| Compound | Space group | System | Method | Result |
|---|---|---|---|---|
| monoclinic ZrO2 | P21/c | Hf on Zr's site next to N on O's site, charge +2, spin 1/2, on the O site with 3 Zr at a mean 2.09 Å, about C1 symmetry | PBEsol on HSE06 geometries | net spin on all the Hf atoms 0.00 electrons; net spin on all the N atoms 0.70 electrons; net spin on all the O atoms 0.28 electrons; net spin on all the Zr atoms 0.03 electrons |
| monoclinic HfO2 | P21/c | N on O's site next to Nb on Hf's site, charge -1, spin 1/2, on the O site with 4 Hf at a mean 2.20 Å, about C1 symmetry | r²SCAN on HSE06 geometries | net spin on all the Hf atoms 0.07 electrons; net spin on all the N atoms 0.02 electrons; net spin on all the Nb atoms 0.73 electrons; net spin on all the O atoms 0.18 electrons |